{"compound": "rhombohedral MgSeTe4Zn4", "space_group": "R3m", "system": "at 2 GPa", "method": "r2SCAN meta-GGA", "ΔV/V0 [%]": -3.713}
{"compound": "Cu2ZnSnS2Se2", "space_group": "Fmm2", "method": "PET-MAD-S 1.6 (machine-learned potential)", "mean atomic volume [Å³ per atom]": 21.5}
{"compound": "InNbO3", "space_group": "R3m", "method": "HSE06 hybrid DFT", "density [g/cc]": 6.183, "mean NN distance [Å]": 2.014, "unit-cell edge length a [Å]": 5.772, "c lattice constant [Å]": 7.140, "average In-site bond length (12 nearest neighbors) [Å]": 2.909}
{"compound": "trigonal GeS", "space_group": "P3m1", "method": "DFT-LDA", "frequency of the lowest Γ-point optical mode (negative values denote imaginary frequencies) [1/cm]": 233.8}